DFT results

With DFT-r2SCAN, we obtain for CaCu5-type GdFe5 a CIELAB lightness L* of 78, an a* value of 1, a CIE 1976 b* coordinate of 1 and a CIELAB chroma C* of 1. With DFT-r2SCAN, we obtain for Mg8Ni2In3 in Cmmm a CIELAB lightness L* of 87, an a* value of 0.00, a CIE 1976 b* coordinate of 0.00 and a CIELAB chroma C* of 0.00.